* CoPt3Pd8Ni4 [R3m, No. 160]: EAM (force field) (remark: doubtful: the cell and its end members may not have kept one structure) enthalpy of mixing ΔH_mix from the R3m end members CoPd2Ni and PtPd2Ni -1.587 meV atom⁻¹